{"formula": "Ta4C2SbAs", "sg": "P-6m2, No. 187", "case": "Si at the As position, 1 of 4 replaced", "xc": "GGA-PBEsol", "substitution energy [eV]": 0.4}
{"formula": "BaAu2GeTe4", "sg": "I222", "case": "(010) surface, 7.9 Å film", "xc": "r²SCAN", "electron affinity [eV]": 4.3}
{"formula": "Mg3AgIn12", "sg": "P4/mmm", "case": "neutral In vacancy (site 3 of 5), 32-atom cell", "xc": "r²SCAN", "mean outward shift of the defect site's first shell of neighbours [Å]": -0.081, "largest shift of a host atom [Å]": 0.214}
{"formula": "Hf4CuGaC2", "sg": "P-6m2, No. 187", "case": "Ni at the Cu position, 1 of 4 replaced", "xc": "MS0", "remark": "doubtful: it includes the strain energy of another functional's geometry", "substitution energy [eV]": -0.3}
{"formula": "CsHg2GaSe4", "sg": "I222", "case": "(001) surface, 4.6 Å film", "xc": "SG4", "electron affinity [eV]": 3.1}
{"formula": "ordered Zr0.5Ti0.5O2 (110)", "sg": "I41md, No. 109", "case": "9.4 Å thick film", "xc": "r²SCAN+rVV10", "surface energy [J/m2]": 1.2}
{"formula": "Ru5Rh (10-10)", "sg": "R32, No. 155", "case": "6.7 Å thick film", "xc": "HSE", "theoretical band gap [eV]": 0.0}
{"formula": "Zr2MoAu", "sg": "P4/mmm, No. 123", "case": "neutral Mo monovacancy, 32-atom supercell", "xc": "HSEsol", "density of states within about 0.4 eV of the Fermi level [states/eV per atom]": 0.622}
{"formula": "Cu7BiO12", "sg": "Im-3, No. 204", "xc": "GGA-PBEsol", "density of states within about 0.4 eV of the Fermi level [states/eV per atom]": 0.479}
{"formula": "Ti3MoCo2SiGe2", "sg": "Pm, No. 6", "xc": "r²SCAN", "density [g/cm³]": 6.999, "mean distance to the nearest neighbour [Å]": 2.440, "lattice constant a [Å]": 6.332, "lattice constant b [Å]": 3.520, "lattice constant c [Å]": 6.362, "β of the conventional cell [°]": 117.4}
{"formula": "V7Sn (100)", "sg": "I4/mmm, No. 139", "case": "4.3 Å thick film", "xc": "GGA-PBEsol", "density of states within about 0.2 eV of the Fermi level [states/eV per atom]": 1.138}
{"formula": "Sr3BeN2O (110)", "sg": "P4/mmm, No. 123", "case": "10.6 Å thick film", "xc": "GGA-PBEsol", "ionization energy [eV]": 2.8}
{"formula": "tetragonal Na3SbS4", "sg": "P-421c", "case": "(100) surface, 10.6 Å film", "xc": "GGA-PBEsol", "ionization energy [eV]": 6.1}
{"formula": "Hf3GaN", "sg": "Cmcm", "case": "(110) surface, 6.4 Å film", "xc": "GGA-PBEsol", "work function [eV]": 3.6}
{"formula": "Ba2Sr6Au (111)", "sg": "Fm-3m, No. 225", "case": "14.1 Å thick film", "xc": "HSE", "theoretical band gap [eV]": 0.0}
{"formula": "Ca2AlGeP", "sg": "P21/m, No. 11", "case": "neutral Al monovacancy, 30-atom simulation cell, with respect to the elemental phases", "xc": "MS-B86bl", "remark": "doubtful: it includes the strain energy of another functional's geometry", "formation energy [eV]": 1.8}